thermal ALD of PtSi on Si-terminated PtSi(011) (axes b < a < c) from Pt(CH3)2(cod), then Si2Cl6, then H2, doses: 10 Pa for 2 s then 100 Pa for 10 s then 100 Pa for 10 s, with 5 s purges, cod: 1,5-cyclooctadiene | a mean-field microkinetic model on rev-vdW-DF2 (worse than guessing on published processes) (remark: this model missed its lab check; growth from the precursor alone may be false; the model has no sink for the precursor's carbon, so any that stays limits growth; some by-products' volatility is assumed; no growth of PtSi, with solid SiC favoured; that may be false, as this functional puts deposition too far uphill; not yet steady) | net growth per cycle of platinum at a deposition temperature of 400 °C 0.00 atoms/nm² | net growth per cycle of silicon at a deposition temperature of 400 °C 0.00 atoms/nm²